First-principles data

orthorhombic Ni₂BiSbO₈ [Immm], cell parameters taken from Fe₂BiSbO₈ / mBEEF / density of states within about 0.4 eV of the Fermi level: 0.292 states/eV per atom / largest spin moment on one atom: 0.790 μB
orthorhombic TiCo₆Si₅ [Cmmm] / HSEsol / density of states within about 0.4 eV of the Fermi level: 0.151 states/eV per atom / spin polarisation near the Fermi level: 98.45 % / largest spin moment on one atom: 1.215 μB